Calculated properties

crystal	space group	experiment	method	result
Tl3ScBr6	R-3	-	r²SCAN+rVV10	ρ_calc 5.52 g/cm³; decomposition energy ΔEd (compound minus competing phases) 43 meV per atom; cohesive energy of the solid 3.35 eV/atom
orthorhombic BaZn2BiSb	Pnma, no. 62	-	r²SCAN+D3	ρ_calc 7.03 g/cm³; decomposition energy ΔEd (compound minus competing phases) 17 meV per atom
hexagonal KBa2Ga5Si	P-6m2, no. 187	-	r2SCAN meta-GGA	ρ_calc 4.52 g/cm³; decomposition energy ΔEd (compound minus competing phases) 56 meV per atom; cohesive energy of the solid 3.05 eV/atom; DOS at the Fermi level 0.70 per eV per atom
hexagonal Y2NbBe4S	P-6m2, no. 187	-	r2SCAN meta-GGA	ρ_calc 4.41 g/cm³; decomposition energy ΔEd (compound minus competing phases) 43 meV per atom; cohesive energy of the solid 4.79 eV/atom; DOS at the Fermi level 0.27 per eV per atom
YCr4Al8	I4/mmm	-	DFT (PBE)	ρ_calc 4.13 g/cm³; decomposition energy ΔEd (compound minus competing phases) 3 meV per atom; cohesive energy of the solid 3.94 eV/atom; DOS at the Fermi level 0.48 per eV per atom
monoclinic LaThI6	Pm, no. 6	-	r²SCAN+rVV10	ρ_calc 6.21 g/cm³; decomposition energy ΔEd (compound minus competing phases) 22 meV per atom; cohesive energy of the solid 3.96 eV/atom; DOS at the Fermi level 0.28 per eV per atom
rhombohedral ordered MnTe0.5Se0.5	R3m, no. 160	-	r2SCAN meta-GGA	ρ_calc 4.70 g/cm³; cohesive energy of the solid 3.56 eV/atom
orthorhombic K2CuNbSe4	Fddd, no. 70	-	r2SCAN meta-GGA	ρ_calc 3.87 g/cm³; decomposition energy ΔEd (compound minus competing phases) 8 meV per atom; cohesive energy of the solid 3.87 eV/atom
orthorhombic Y2Cu2BeSi3	Amm2, no. 38	-	r2SCAN meta-GGA	ρ_calc 5.08 g/cm³; decomposition energy ΔEd (compound minus competing phases) 4 meV per atom; cohesive energy of the solid 4.89 eV/atom; DOS at the Fermi level 0.27 per eV per atom
tetragonal ScPtC	P4_2/mmc, no. 131	-	r2SCAN meta-GGA	ρ_calc 9.26 g/cm³; decomposition energy ΔEd (compound minus competing phases) 340 meV per atom; cohesive energy of the solid 6.31 eV/atom; DOS at the Fermi level 0.45 per eV per atom
monoclinic CoFeSiO4	Cc, no. 9	-	r²SCAN+U	ρ_calc 4.23 g/cm³
monoclinic K8Cu3O8	C2/m, no. 12	-	r2SCAN meta-GGA	ρ_calc 2.73 g/cm³; decomposition energy ΔEd (compound minus competing phases) 87 meV per atom; cohesive energy of the solid 3.29 eV/atom
CuFeCl6	P2/m	-	r²SCAN+rVV10	ρ_calc 3.07 g/cm³; decomposition energy ΔEd (compound minus competing phases) 31 meV per atom; cohesive energy of the solid 2.99 eV/atom
monoclinic LiTaOF4	C2/m, no. 12	-	r²SCAN+rVV10	ρ_calc 5.21 g/cm³; decomposition energy ΔEd (compound minus competing phases) 28 meV per atom; cohesive energy of the solid 5.71 eV/atom
tetragonal MnFe2O4	I-42d, no. 122	MnFe2O4 (spinel, Fd-3m): density = 5 g/cm³ (293 K)	r²SCAN+U	ρ_calc 4.25 g/cm³; decomposition energy ΔEd (compound minus competing phases) 97 meV per atom
Li2HfN2	Pmma	-	r2SCAN meta-GGA	ρ_calc 6.06 g/cm³; decomposition energy ΔEd (compound minus competing phases) 105 meV per atom; cohesive energy of the solid 5.07 eV/atom